Simulation summary

Compound & Space group & Method & Remark & Magnetic moment [μB per atom] \\
\hline
SrIn2P2 & P6_3/mmc & r2SCANh & - & 0.0 \\
CuHf4N3 & R-3m & r2SCAN+rVV10 & - & 0.0 \\
Sr5ZnTl4 & P4/mmm & DFT (r2SCAN) & - & 0.0 \\
spinel Ni2CoO4 & Fd-3m & DFT (r2SCAN) & - & 0.1 \\
NaInSn2 & P2_12_12_1 & r2SCANh & - & 0.0 \\
SrPbO2 & C2/c & r2SCAN+rVV10 & - & 0.0 \\
triclinic NiV2O6 & - & r2SCAN+U & the magnetic order is undecided & 0.2 \\
smithsonite (ZnCO3) & R-3c & r2SCAN+rVV10 & - & 0.0 \\
orthorhombic-I ZrO2 & Pbca & HSE06+D3 & - & 0.0 \\
Sr2CuMnO3S & P4/nmm & DFT (r2SCAN) & the magnetic order is undecided & 0.5 \\
Ba4PtO6 & R-3c & r2SCAN0 & - & 0.0 \\
LiZrGe & P4/nmm & r2SCAN+D4 & - & 0.0 \\
Sr2GeO4 & P21/c & DFT (r2SCAN) & - & 0.0 \\
ZrSeS & P3m1 & r2SCAN+rVV10 & - & 0.0 \\
C16 Zr2Ni & I4/mcm & DFT (r2SCAN) & - & 0.0 \\
CaSn2Sb2 & R-3m & r2SCAN+rVV10 & - & 0.0 \\